crystal, space group, system, method, remark, result
WSi2, I4/mmm, "C11b structure, under a constant hydrostatic pressure of 8 GPa, in tension along [001], other stresses relaxed, stress and strain counted from the hydrostatic state", DFT-r2SCAN, -, strain perpendicular to both the pulling direction and [100] at 1% axial extension -0.2 %; strain perpendicular to both the pulling direction and [100] at 2.5% axial extension -0.5 %; strain perpendicular to both the pulling direction and [100] at 5% axial extension -0.9 %; strain perpendicular to both the pulling direction and [100] at 7.5% axial extension -1.4 %
a parallel bilayer of PtS2 on HfS2 in AbC BcA stacking, -, "sites lettered from the bottom, anions in capitals, strained to a common lattice", HSE06 on r²SCAN+rVV10 geometries, not checked against measurements, theoretical band gap Eg 1.85 eV
gas-phase reaction ZrEt(OMe)3 → ZrH(OMe)3 + C2H4, -, -, r²SCAN-D4//PBE0-D3(BJ), not checked against measurements, "reaction enthalpy change, ΔH_rxn (298 K) 124.8 kJ mol⁻¹"
"hydroxylated monoclinic ZrO2(-111), with 4.5 bridging OH per nm², carrying the product of O-H* + Ru(tmm)(CO)3 → O-Ru(CO)3(tmm·H)*", -, "H2 adsorbed, 1.33 nm² cell", ωB97M-V//r²SCAN+rVV10, not checked against measurements, "molecular adsorption energy, E(surface + molecule) − E(surface) − E(molecule) -0.16 eV"
a-In-Zn-O (In:Zn = 1:1) containing an H_i defect, -, 162-atom sample no. 7, r²SCAN + transition-state theory, "a learned potential made the glass; the activation energy is too high, to judge by measurements", "log10(D [cm²/s]) (q = +1, T = 100 °C) -16.7; log10(D [cm²/s]) (q = +1, T = 200 °C) -13.4; log10(D [cm²/s]) (q = +1, T = 300 °C) -11.3; log10(D [cm²/s]) (q = +1, T = 400 °C) -9.9"
gas-phase reaction NbF4(NHMe) → NbF4 + NHMe, -, -, a collision-limit estimate on PBE0-D3(BJ), not checked against measurements, upper-limit estimate of log10(k∞ / s⁻¹) at T = 200 °C -15.3; upper-limit estimate of log10(k∞ / s⁻¹) at T = 300 °C -9.3; upper-limit estimate of log10(k∞ / s⁻¹) at T = 400 °C -5.0
amorphous 1:3:6 indium-gallium-zinc oxide, -, "Ga atom (bonded to 4 O; 3.47 Å from the defect) at interstitial H (charge -1; as H on metal; nearest metals Zn at 1.7 Å, In at 1.8 Å, In at 2.7 Å, Zn at 3.3 Å and In at 3.4 Å)", HSE06 on r²SCAN geometries, such values missed their lab check; a learned potential made the glass; usually not the lowest form at this charge, ⁷¹Ga quadrupole coupling C_Q (eQV_zz/h) -15.1 MHz
molybdenum vacancy on the (321) face of body-centered cubic molybdenum, -, ideal cut, DFT-r2SCAN, not checked against measurements; a lower path may exist, "Vineyard hopping prefactor ν across [-111] 150 THz; magnitude of the imaginary phonon frequency at the diffusion saddle point, across [-111] 1.3 THz"
the reaction CH2N* → HCN* + H* on Si-terminated C54-TiSi2(111), -, -, optB88-vdW//rev-vdW-DF2, the same calculation in rev-vdW-DF2 missed its lab check, "forward barrier Ea,fwd, referenced to the adsorbed reactant 0.54 eV"
"reconstructed, initially clean β-Ga2O3(010) slab with 2 Cl substituted for each of 2.9 O atoms per nm²", -, 1.37 nm² cell, RPBE//r²SCAN+rVV10, "a rebuilt layer, which a real surface needn't reach", "change in vacuum level on surface modification, aligned to the potential in the slab interior -0.24 eV"
Al(C2H5)3Br* + ScBr2* -> Al(C2H5)2Br* + Sc(C2H5)Br2* on Al/Sc-terminated Al3Sc (111), -, -, harmonic transition-state theory on rev-vdW-DF2, "this method missed its lab check on barriers; the saddle is only one stage's, and another may be higher; DFT didn't follow the whole path", "200 °C forward rate constant per site at unit coverages, log10(k/s⁻¹) 8.7; 300 °C forward rate constant per site at unit coverages, log10(k/s⁻¹) 9.2; 400 °C forward rate constant per site at unit coverages, log10(k/s⁻¹) 9.6; log10 of the reverse reaction rate per site in s⁻¹ at unit coverages and 300 °C 2.8"
pristine (0001) facet of α-phase Al2O3, -, "surface Al atom (bonded to 3 O, and to S of the adsorbate; 0.3 Å above the adsorbate-free surface's top heavy atom) beside intact adsorbed MeSH, coverage 0.73 per nm²", PBEsol ΔSCF on r²SCAN+rVV10 geometries, "its lab check passed, but had no case like this; its calibration, in a metal, may not carry over", "Al 2p3/2 core-level binding energy (CLBE, from the surface's pre-adsorption vacuum level, aligned to one measured peak) 78.31 eV"
cubic diamond (C), -, "arsenic-vacancy complex (As(C)–V(C)), charge 0, spin 1/2, about C2h symmetry, nucleus: C with 4 C at 1.53 to 1.55 Å, 2.44 Å from the atom with the most spin, mean of 4 alike", DFT-HSE06, -, isotropic ¹³C hyperfine coupling constant 5.87 MHz; dipolar ¹³C hyperfine coupling constant T (A∥ = a_iso + 2T) 2.13 MHz; Voronoi spin population of the atom 0.014 electrons; PAW-sphere s spin population of the atom 0.001 electrons; site-projected net spin of p character (PAW sphere) 0.009 electrons
unsupported 8-cation-layer (101) slab cleaved from ferroelectric o-HfO2 (Pca21), -, "polar axis c, with 1 × (O²⁻ added on the positive face and O²⁻ taken off on the negative face) per 36 Å² cell", HSE06 on r²SCAN+rVV10 geometries, not checked against measurements; the k-mesh can miss a band edge, ionization energy at the positive polar face 7.14 eV; ionization energy of the negative polar surface 5.72 eV; electron affinity (positive polarization face) 2.80 eV; electron affinity χ of the negatively poled surface 1.38 eV; theoretical band gap Eg (counting any surface states) 4.34 eV
Ag5Sr, P6/mmm, -, DFT-HSE06, not checked against measurements, "AFS (sum of spin-up and spin-down) 25.9 Å⁻²; vF (Fermi-surface average) 11.6 ×10⁵ m/s; electronic density of states at the Fermi energy, N(EF) 0.316 states/(eV atom)"
gas-phase dissociation InMe(acac)⁺ → InMe⁺ + acac, -, acac: acetylacetonato, ωB97M-V//ωB97X-D3(BJ), not checked against measurements, ΔE_diss(0 K) 4.03 eV